Compound & Space group & Case & Theory & Remark & Surface energy [J/m2] \\
\hline
MgGa2 & #139 & (110)-oriented surface, 4.3 Å film & DFT-HSE06 & doubtful: it includes the strain energy of another functional's geometry & 0.60 \\
NiCuAl & #107 & (110)-oriented surface, 6.2 Å film & MACE-MPA-0 (machine-learned potential) & - & 1.38 \\
ordered Cs0.5Rb0.5BrF & #107 & (100)-oriented surface, 10.4 Å film & DFT-r2SCAN & - & 0.26 \\
Ca3Y & #129 & (101)-oriented surface, 11.1 Å film & DFT-HSE06 & doubtful: it includes the strain energy of another functional's geometry & 0.61 \\